Simulation summary

Pt$_{12}$Mg$_3$Ge in No. 123, neutral Ge-on-Pt antisite (site 2 of 5), 32-atom cell, μ$_i$ = μ$_i$(pure element) by optPBE-vdW (remark: doubtful: it includes the strain energy of another functional's geometry) → formation energy 0.8 eV
In$_2$Au$_3$Pd in No. 12, (100) facet, 5.9 Å thick by r2SCAN → calculated band gap 0.0 eV
H$_6$AlO$_4$I in No. 15, Te incorporated on the I sublattice, substituted fraction x = 1/4 by HSE06 → lattice constant a 9.585 Å, lattice constant b 13.79 Å, lattice constant c 5.221 Å, mean distance from the doped site to its 6 nearest neighbours 2.648 Å, change in volume per atom -0.621 %
AgPd$_3$La$_2$P$_4$ in No. 21, Pt incorporated on the Pd sublattice (4-fold site), substituted fraction x = 1/9 by vdW-DF2 → substitution energy 0.0 eV
Mo$_2$WGe$_3$Si$_3$ in No. 8 by HSE06 → density of states within about 0.4 eV of the Fermi level 0.079 states/eV per atom
MoW$_2$SiC$_4$ in No. 156, neutral C vacancy (next to 1 Mo and 3 Si), 32-atom supercell by HISS+SOC → density of states within about 0.4 eV of the Fermi level 0.325 states/eV per atom
La$_2$S$_3$ (lanthanum sesquisulfide) in No. 12, (010) facet, 6.3 Å thick by r2SCAN → electron affinity 2.3 eV
Sc$_2$PAs in No. 166, N incorporated on the P sublattice, substituted fraction x = 1/13 by optPBE-vdW → density of states within about 0.4 eV of the Fermi level 0.155 states/eV per atom
BaTiO$_3$ (BTO) in No. 20, Gd incorporated on the Ba sublattice (site 1 of 2), substituted fraction x = 1/6 by PBEsol → substitution energy 0.1 eV
PtZrHfSe$_6$ in No. 8 by HSE12+SOC → calculated smallest direct gap 1.370 eV
ilmenite cadmium metastannate in No. 148, neutral Cd interstitial, 40-atom cell, μ$_i$ = μ$_i$(pure element) by MACE-MPA-0 (machine-learned potential) (remark: doubtful: the cell, or its vacuum, may be too small for this result) → formation energy 1.6 eV
TaHfK$_2$O$_6$ in No. 225, Rb incorporated on the K sublattice, substituted fraction x = 1/8 by PBEsol → density of states within about 0.4 eV of the Fermi level 0.500 states/eV per atom
Zn$_4$NiMg$_5$ in No. 123, (110) facet, 6.7 Å thick by r2SCAN (remark: doubtful) → density of states within about 0.2 eV of the Fermi level 0.406 states/eV per atom
Rb$_2$Se$_5$ in No. 12 by WC → electron effective mass 0.29 m_e
Tl$_2$Ca$_2$S$_2$BrCl in No. 6 by r2SCAN+rVV10 → energy of mixing from CaTlSCl and CaTlSBr in the R3m structure 0.726 meV/atom
pyrite-type SnO2 in Pa-3, Lu substituting for Sn, 1 in 8 by LMBJ → net spin moment of the cell 1 μB, largest spin moment on one atom 0.111 μB
RhRb$_3$H$_6$ in No. 225, Ba incorporated on the Rb sublattice (6-fold site), substituted fraction x = 1/12 by PBEsol (remark: doubtful) → net spin moment of the cell 0.333 μB, largest spin moment on one atom 0.034 μB
NbRu3 in P63/mmc by rev-vdW-DF2 (remark: doubtful: it includes the strain energy of another functional's geometry) → formation energy -0.1 eV/atom
SnIn$_2$CuAu$_2$ in No. 115, Pb incorporated on the In sublattice (4-fold site), substituted fraction x = 1/8 by PBEsol → substitution energy 0.5 eV
Fe$_3$MgC in No. 221, neutral Fe vacancy, 35-atom supercell by r2SCAN → density of states within about 0.4 eV of the Fermi level 0.716 states/eV per atom, spin polarisation near the Fermi level -54.11 %, net spin moment of the cell 47.18 μB, largest spin moment on one atom 2.532 μB
Pt$_4$Rh$_3$Cr$_2$ in No. 12, (001) facet, 7.6 Å thick by r2SCAN (remark: not the ground state; doubtful) → work function 4.7 eV
pyrite-type iridium oxide by BEEF-vdW → density of states within about 0.4 eV of the Fermi level 0.629 states/eV per atom
Co$_2$IrTi$_3$ in No. 164 by HSE06 (remark: doubtful: it includes the strain energy of another functional's geometry) → formation energy -0.8 eV/atom
Sr2Fe2OSe2F2 in I4/mmm by r2SCAN → magnetic moment 0.9 μB/atom